a dielectric-dependent hybrid + SOC gives the PbHfO3/Sr0.5Pb0.5ZrO3 interface grown on PbHfO3(001) a valence band offset of PbHfO3 with respect to Sr0.5Pb0.5ZrO3 of -0.0458 eV, a calculated bandgap of PbHfO3 of 3.48 eV and a calculated bandgap of Sr0.5Pb0.5ZrO3 of 4.29 eV.

r²SCAN+rVV10 predicts that P3121 Te(10-10) on P-3m1 SrMg2As2(10-11) has an ideal work of separation (W_sep) of 0.486 J/m², a minimum atom–atom distance between film and substrate of 2.68 angstrom and an interface dipole of 0.896 eV.

r²SCAN+rVV10 predicts that a Ba2PCl(0001)/Si(111) stack, fit 3 has a minimum atom–atom distance between film and substrate of 2.21 angstrom.

r²SCAN+rVV10 with HSE06 band edges gives AgAlTe2(101) with a trigonal La2O3(01-11) overlayer, fit 2 a valence band offset of La2O3 with respect to AgAlTe2 of -2.48 eV and a conduction band offset of La2O3 with respect to AgAlTe2 of 0.836 eV.

r²SCAN+rVV10 gives an Ag(110)/Ba2ZnAs2(010) stack (remark: this method failed a lab check: work of separation) an ideal work of separation (W_sep) of 0.958 J/m².

HSE06 + SOC gives the MgZnO (Mg content 18.75%)/MgZnO (Mg content 12.5%) interface grown on ZnO(0001) (remark: this method failed a lab check: barrier for holes) a valence band offset of Mg0.1875Zn0.8125O with respect to Mg0.125Zn0.875O of -0.0291 eV.

r²SCAN+rVV10 gives a Li(110)/AlGa3N4(010) [wurtzite (11-20)] stack a minimum atom–atom distance between film and substrate of 1.88 angstrom and an interface dipole of -0.982 eV.

r²SCAN+rVV10 predicts that a Ti2AlC(0001)/CuGaTe2(103) stack has a minimum atom–atom distance between film and substrate of 2.56 angstrom and an interface dipole of 0.136 eV.